DFT results

Formula	Space group	Method	Threshold energy for direct absorption of 1 per micrometer [eV]	Calculated energy difference ΔE (absorption onset minus band gap) [eV]	Threshold energy for direct absorption of 10 per micrometer [eV]	Absorption coefficient at 589 nm from direct transitions [per μm]	Ideal solar cell efficiency for a 0.5 μm thick absorber with direct absorption only [%]
rutile NiF2	P42/mnm	r2SCAN+U shifted to the HSE06 gap	6.43	0.46	6.55	0.00	0.0
RbNbOCl4	#5	r2SCAN+rVV10 shifted to the HSE06 gap	3.81	0.08	3.91	0.00	0.3
C7H10N2	P21/c	r2SCAN+rVV10 shifted to the HSE06 gap	4.40	0.10	4.42	0.00	0.0
TlH2SCl	#51	r2SCAN shifted to the HSE06 gap+SOC	3.28	0.09	4.16	0.00	2.3